Calculated properties

interstitial C at the asymmetric 104° grain boundary (2 -3 5)/(-1 0 -1) in MnP-type NiSi, site ranked 47 of 147 from the most stable by a learned potential, 0.79 solute atoms per nm²; DFT (r2SCAN) (remark: not checked against measurements; the solute changed the boundary's structure; may depend on the cell's size); segregation energy from its most stable site in bulk NiSi (negative if bound) -0.33 eV